Calculated properties

amorphous ternary oxide containing indium and gallium in a mole ratio of 3 to 1, In atom (bonded to 5 O at 2.07 to 2.26 Å) (the lower in coupling of 2 such), pristine, quenched model 8 | LAK on r2SCAN geometries (remark: such values missed their lab check, which had only other elements; a learned potential made the glass) | quadrupole coupling C_Q of ¹¹⁵In: -198 MHz
amorphous ternary oxide containing indium and zinc in a mole ratio of 2 to 1, In atom (bonded to 6 O; 3.47 Å from the defect) at interstitial H (charge -1; as a hydroxyl; nearest metals Zn at 2.3 Å, In at 2.5 Å, In at 2.7 Å, In at 2.8 Å and In at 2.9 Å) | LAK on r2SCAN geometries (remark: such values missed their lab check, which had only other elements; a learned potential made the glass; it may ionize in a larger cell; metals trap two of the electrons, and in HSE06 such forms are almost never as stable as charge +1) | quadrupole coupling C_Q of ¹¹⁵In: 187 MHz